We ran r²SCAN on an O atom (bonded to 3 Ga; 2.79 Å from the defect) at an O vacancy holding one H (charge -1; as H on metal; the missing O was bonded to 1 In, 1 Ga and 2 Zn; nearest metals Ga at 1.9 Å, Zn at 2.4 Å, Zn at 2.5 Å, In at 2.9 Å and Ga at 3.4 Å) in non-crystalline InGaZnO4 formed by cooling at 270 kelvin per picosecond (remark: such values missed their lab check; a learned potential made the glass; it may ionize in a larger cell; metals trap two of the electrons, and in HSE06 such forms are almost never as stable as charge +1) and found that its ¹⁷O C_Q is 5.17 MHz and its asymmetry parameter η of the electric field gradient tensor is 0.45.
When the C-Cr pair (C_Si–Cr_i) in silicon (charge 0, spin 2, about Cs symmetry, nucleus: Si with 4 Si at 2.31 to 2.39 Å and 1 Cr at 2.57 Å, 2.57 Å from the atom with the most spin) is calculated with HSE (remark: the isotropic part lacks core polarization), the eigenvalue of A(²⁹Si) closest to zero is 6.34 MHz, the median-magnitude eigenvalue of A(²⁹Si) is 6.86 MHz and the largest-magnitude principal component of A(²⁹Si) is 7.44 MHz.